Computed values

PET-MAD-S 1.6 (machine-learned potential) gives the (11-20) face of AlGaMgO4 in R3m, #160 (6.3 Å thick film) a surface energy of 0.98 J/m^2.

PBE predicts that P_S (site 2 of 2) in Pb4S3Se in R-3m, #166 (on 1 of 12 sublattice sites) has an a-axis lattice constant of 4.265 Å, a c-axis lattice parameter of 42.04 Å, an average distance from the dopant site to its 6 nearest neighbors of 2.936 Å and a change in cell volume per atom of -0.797 %.

PBEsol+D3(BJ) gives NaAgAu2F8 in I422, #97 (remark: doubtful) a hole conductivity effective mass (directional harmonic mean) of 5.774 m_e.

PBE predicts that Sr3Ca2O5 in C2/m (remark: doubtful: it includes the strain energy of another functional's geometry) has a ΔEf of -2.93 eV atom⁻¹.

LDA gives a neutral Ga vacancy (site 2 of 6) in Ga6NP2As3 in Cm (36-atom cell) a calculated HOMO-LUMO energy gap ΔEHL of 0.000 eV.

LDA gives the (110) face of chalcopyrite CuInSe2 (6.1 Å thick film) (remark: doubtful: it includes the strain energy of another functional's geometry) a surface energy of 0.49 J/m^2.

LDA predicts that a sheet of HfSnS2Se2 in P2/m (2 layers) has an average DOS within approximately ±0.2 eV of the Fermi level of 0.226 states/eV per atom.

PBE gives the (11-20) surface of Ga4P2AsSb in R3m (6.1 Å film) an electron affinity (EA) of 4.73 eV.